First-principles data

At the GGA-PBEsol level, the band of the rock of CH3 bonded to Si (the highest in wavenumber of 3 such; 3 modes per cell) at the reacting site before the step O-SiMe3* + SiCl4 → O-SiCl3* + SiMe3Cl (earlier: SiMe3(NMe2) binds at O-H and loses NMe2 as HNMe2) on hydroxylated (101) face of α-cristobalite SiO2 with 4.9 OH nm⁻² present as single silanols (cell covering 1.6 square nanometres) (remark: not checked against measurements; rough, from few k-points) shows an infrared intensity (per cell, summed over both in-plane directions) of 370 km/mol.